First-principles data

At the PBEsol ΔSCF on r2SCAN geometries level, an added Si atom (bonded to 4 O at 1.60 to 1.68 Å; 3.0 Å into the amorphous HfO2 from the electrode's outer plane) at Si on Hf's site (3.0 Å into the amorphous HfO2 from the electrode's outer plane) in a stack of amorphous HfO2 film with TaN(001) top and bottom electrodes and 4.8 × 10¹⁴ cm⁻² of extra oxygen (remark: atoms' shifts narrowly missed their lab check; one small model of the interface; the stack has a lower, rebuilt form; includes a wider rearrangement of the stack; the oxide's binding energies are probably too high) shows a core-level Si 2p binding energy (from the Fermi level, calibrated to one measured line) of 102.79 eV.